Computed values

1. Yb4Bi3 in I-43d: GGA-PBEsol bulk modulus 45 GPa [observed: bulk modulus = 32 GPa (anti-Th3P4, polycrystal, 298 K, high-pressure X-ray diffraction)]
2. CuAu-ordered Ga<sub>2</sub>AsP in P-4m2, No. 115: r²SCAN bulk modulus 80 GPa
3. rhombohedral Mn<sub>2</sub>NH in R-3m, No. 166: r²SCAN bulk modulus 83 GPa
4. trigonal SrZn<sub>2</sub>Sb<sub>2</sub> in P-3m1, No. 164: r²SCAN bulk modulus 48 GPa
5. monoclinic NiPt<sub>7</sub>Si<sub>8</sub> in Pm, No. 6: r²SCAN bulk modulus 187 GPa
6. rhombohedral MnFe<sub>2</sub>TiO<sub>6</sub> in R-3, No. 148: r2SCAN+U bulk modulus 189 GPa
7. tetragonal Sr<sub>2</sub>Rh in I4/mcm, No. 140: r²SCAN bulk modulus 35 GPa
8. TaMo8Fe in P4/m: r²SCAN bulk modulus 250 GPa